crystal & system & method & remark & ¹⁷O quadrupole coupling C_Q (eQV_zz/h) [MHz] & asymmetry parameter of the nuclear quadrupole interaction \\
\hline
low-density amorphous structure of InGaZnO₄ at 5.53 grams per cubic centimetre & O atom (neighbours In at 2.15 Å (which has 6 O), In at 2.18 Å (5 O), In at 2.21 Å (5 O), In at 2.26 Å (5 O), Zn at 2.47 Å (4 O); 2.55 Å from the defect) at interstitial H (charge -1; as H on metal; nearest metals Zn at 1.7 Å, In at 1.9 Å, Zn at 2.9 Å, In at 2.9 Å and In at 3.4 Å) & LAK on r²SCAN geometries & such values missed their lab check; a learned potential made the glass; usually not the lowest form at this charge & -0.52 & 0.20 \\